4H-silicon carbide [P6$_{3}$mc, #186], chlorine substituting for carbon, on the hexagonal site of C, net spin 0 μB at charge +3 and 1 μB at charge +2, in a metastable form at charge +3 by hybrid DFT (HSE06) (remark: such energies were too low in their lab check) → vertical luminescence energy for conduction-band electron capture, initial defect charge +3 1.02 eV, Franck-Condon photoionization energy for electron release from charge +2 1.95 eV, vertical luminescence energy for valence-band hole capture, initial defect charge +2 1.19 eV, E$_{opt}$ (vertical), hole photoionization to the valence band from charge +3 2.12 eV
bare (110) face of tungsten, tetrakis(tert-butoxo)hafnium adsorbed on a full inhibitor layer of butanal (bound by butanal → C4H7O* + ½ H2; 4.0 per nm²), less one molecule per cell,, 1.48 nm² cell, gas at 10 Pa by transition-state theory on r2SCAN+rVV10 (remark: not checked against measurements; with estimated vibrations) → log10 of the fractional coverage of physisorbed or chemisorbed intact molecules in equilibrium with the gas at 250 °C, not counting reactions -6.9
a-InGaZnO (In:Ga:Zn = 2:2:1), In atom (bonded to 5 O at 2.09 to 2.23 Å) (the lower in coupling of 2 such), defect-free, quenched sample 5 by r2SCAN with semicore states (remark: such values missed their lab check, which had only other elements; a learned potential made the glass; the sign means little, as η is near 1) → ¹¹⁵In quadrupolar coupling constant C_Q 194 MHz
epitaxial W film lattice-matched in plane to bare cubic TaN(100), 3 monolayers by r2SCAN+rVV10 (remark: includes a change of the substrate itself; a soft, vacancy-free slab, unlike the real crystal; the slab's layers can slide, which moves energies by 0.2 eV) → electronic work function (EWF) 4.31 eV, closest film–substrate contact to N, first film layer 2.15 Å, Bader partial charge per atom in the first layer 0.07 e, magnitude of the topmost atomic layer's Hirshfeld magnetic moment per atom (spin only) 0.80 Bohr magnetons, top-layer ε$_{d}$ relative to E$_{F}$ 0.06 eV
the reaction CCCCC* → CCC* + C2* on Si-terminated PtSi(011) (axes b < a < c) by harmonic transition-state theory on RPBE//rev-vdW-DF2 (remark: the surface itself rearranges; a much lower path may exist) → log10 k$_{b}$ (s⁻¹ per site, unit coverages) at 300 °C 0.4
aqueous cleavage of the Si-F bond of Si(OSiH3)3-F (a cluster model of fluorinated SiO2) by water (helped by NH4⁺), 3 further explicit waters, etchant at 1 mol/L, associative path by ωB97M-V/C-PCM//B3LYP-D4 (remark: this method missed its lab check) → largest free energy barrier at 25 °C measured from the reactants or any preceding minimum 98.6 kJ mol⁻¹, base-10 logarithm of the per-bond Eyring rate in s⁻¹ at 25 °C and an etchant concentration of 1 mol L⁻¹ -4.5
amorphous SiO$_{2}$ containing one OH for every six silicon atoms (simulated as Si$_{36}$O$_{75}$H$_{6}$), reaction Si-OH + NH3 → Si-NH2 + H2O of one molecule with one Si-OH bond, at one 1.61 Å bond picked for a low transition state, with the attacked Si bonded to 4 O, and the leaving O to 1 H and 1 Si at an angle of 131° to the bond by transition-state theory on r2SCAN+rVV10 (remark: not checked against measurements; the glass is a bond-switching model; other bonds change too; the highest of 2 saddles; no tunnelling or back reaction) → log10 of the pre-exponential factor in s⁻¹ at 900 °C, including the zero-point contribution 11.0
free pair of neutral helium and mercury atoms, lowest electronic state found, relative to the separate atoms by scalar-relativistic ωB97M-V (remark: not checked against measurements) → interaction energy at a separation of 0.1 Å 9735.5 eV, interaction energy at a separation of 0.125 Å 6630.1 eV, interaction energy at a separation of 0.15 Å 4715.2 eV, interaction energy at a separation of 0.2 Å 2616.3 eV, interaction energy at a separation of 0.25 Å 1610.2 eV, interaction energy at a separation of 0.3 Å 1066.1 eV
removal of a neutral NH$_{2}$ fragment from TaCl$_{2}$(NH$_{2}$)⁺ in vacuum to leave TaCl$_{2}$⁺ by ωB97M-V//ωB97X-D3(BJ) (remark: not checked against measurements) → energy of dissociation at 0 K 5.28 eV
gas-phase reaction TiEt(OMe)3 → TiEt(OMe)2 + OMe by a collision-limit estimate on ωB97M-V//PBE0-D3(BJ) (remark: not checked against measurements; unsure, as CCSD(T) disagrees) → common logarithm of an upper bound on the high-pressure-limit rate constant in s⁻¹ at 200 °C -25.9, common logarithm of an upper bound on the high-pressure-limit rate constant in s⁻¹ at 300 °C -17.9, common logarithm of an upper bound on the high-pressure-limit rate constant in s⁻¹ at 400 °C -12.3
InGaZnO$_{4}$ (amorphous), In atom (neighbours O at 2.10, 2.10, 2.12, 2.15 and 2.18 Å; nearest metal In at 3.19 Å; 4.06 Å from the defect) at interstitial H (charge 0; as H on metal; nearest metals Zn at 2.0 Å, Ga at 2.5 Å, Zn at 2.6 Å, Ga at 2.8 Å and Ga at 3.2 Å) by HSE06 on r2SCAN geometries (remark: a learned potential made the glass; the structure isn't a minimum in HSE06; this method's Ga and In couplings were 30 to 70% too small in two measured radicals; the isotropic part lacks core polarization; this form is never the stable one in HSE06) → ¹¹⁵In Fermi contact hyperfine coupling 38.5 MHz, principal value of A(¹¹⁵In) with the smallest magnitude 32.1 MHz, middle eigenvalue of the In-115 hyperfine matrix (ordered by magnitude) 32.5 MHz, largest-magnitude principal value of the ¹¹⁵In hyperfine tensor 50.9 MHz
a single Cl adatom on bare β-Mo2N(001) by transition-state theory on r2SCAN+rVV10 with rev-vdW-DF2's prefactor (remark: this method missed its lab check on barriers; the slab's magnetism may be an artefact) → single-path hopping rate in the second most favourable direction at 25 °C 7.6e+07 s⁻¹, single-path hopping rate in the second most favourable direction at 100 °C 5.7e+08 s⁻¹, single-path hopping rate in the second most favourable direction at 250 °C 5.7e+09 s⁻¹, single-path hopping rate in the second most favourable direction at 400 °C 2.1e+10 s⁻¹